Computed values

rhombohedral RbCd(NO₂)₃ [R3] | r2SCAN, static, by perturbation theory | zero-frequency NLO coefficient d for co-polarized fields, maximized over direction: 7.31 pm/V | zero-frequency second-order non-linear optical coefficient d of the powder: 4.59 pm/V
Sr3ZnNb2O9 [P-3m1] | the static χ⁽²⁾, static, by perturbation theory | zero-frequency NLO coefficient d for co-polarized fields, maximized over direction: 0.00 pm/V | zero-frequency second-order non-linear optical coefficient d of the powder: 0.00 pm/V